Task: estimate the r2SCAN+rVV10 result for AuBaSe3 (P21/m, no. 11).
Answer: mean Bader charge (Ba) 1.48 e, mean Bader charge (Au) 0.02 e and mean Bader charge (Se) -0.50 e

Q: What does HSE06 give for NaGeNbO5 (C2/c, no. 15)?
A: The computed band gap is 4.47 eV.